DFT (PBEsol) gives monoclinic K4CuAgSb2 (C2/m, monoclinic) an aggregate compressional wave velocity VP of 2.951 km/s, a transverse wave speed cT in a polycrystalline solid of 1.596 km/s and a ΘD (elastic) of 166.5 K. MACE-MPA-0 (machine-learned potential) gives ZrNiGe half-Heusler an aggregate compressional wave velocity VP of 5.886 km/s, a transverse wave speed cT in a polycrystalline solid of 3.165 km/s and a ΘD (elastic) of 408.5 K. HSE06 hybrid DFT gives orthorhombic Co4ZrNbGe4 (Cmmm, orthorhombic) an aggregate compressional wave velocity VP of 6.140 km/s, a transverse wave speed cT in a polycrystalline solid of 3.367 km/s and a ΘD (elastic) of 465.4 K. DFT (PBEsol) gives monoclinic Be2Zn2Te3Se (Pm, monoclinic) an aggregate compressional wave velocity VP of 4.314 km/s, a transverse wave speed cT in a polycrystalline solid of 2.429 km/s and a ΘD (elastic) of 280.8 K. DFT (PBEsol) predicts that monoclinic Co2Cu5 (C2/m, monoclinic) has an aggregate compressional wave velocity VP of 5.470 km/s, a transverse wave speed cT in a polycrystalline solid of 2.778 km/s and a ΘD (elastic) of 416.3 K. PET-MAD-S 1.6+D3(BJ) (machine-learned potential) predicts that monoclinic In2AlGa3N6 (Pm, monoclinic) has an aggregate compressional wave velocity VP of 6.932 km/s, a transverse wave speed cT in a polycrystalline solid of 3.826 km/s and a ΘD (elastic) of 549.0 K. PET-OMAD-S (machine-learned potential) predicts that half-Heusler LiMgBi (F-43m) has an aggregate compressional wave velocity VP of 3.355 km/s, a transverse wave speed cT in a polycrystalline solid of 2.003 km/s and a ΘD (elastic) of 223.9 K. DFT (PBEsol) predicts that orthorhombic HfTa2SiGe (Pmc2_1, orthorhombic) has an aggregate compressional wave velocity VP of 5.197 km/s, a transverse wave speed cT in a polycrystalline solid of 3.022 km/s and a ΘD (elastic) of 392.8 K. PET-OMat-S (machine-learned potential) gives TiRuRhZn (F-43m) an aggregate compressional wave velocity VP of 5.430 km/s, a transverse wave speed cT in a polycrystalline solid of 2.691 km/s and a ΘD (elastic) of 371.7 K. DFT (PBEsol) predicts that VSn2O6 (C2/m) has an aggregate compressional wave velocity VP of 5.977 km/s, a transverse wave speed cT in a polycrystalline solid of 3.090 km/s and a ΘD (elastic) of 452.3 K. PET-MAD-S 1.6 (machine-learned potential) predicts that cubic KBaSb (F-43m, cubic) has an aggregate compressional wave velocity VP of 3.126 km/s, a transverse wave speed cT in a polycrystalline solid of 1.770 km/s and a ΘD (elastic) of 162.9 K. DFT (PBEsol) predicts that monoclinic TaV2Rh3Ni6 (C2/m, monoclinic) has an aggregate compressional wave velocity VP of 6.239 km/s, a transverse wave speed cT in a polycrystalline solid of 3.396 km/s and a ΘD (elastic) of 492.2 K.